## Bi-doped Σ9 (221)[1-10] symmetric tilt grain boundary in bcc Mo, one solute atom per 0.89 nm²
r2SCAN results
remark: this method missed its lab check
solute binding energy at the most stable site relative to a substitutional site in bulk Mo, negative if bound: -1.93 eV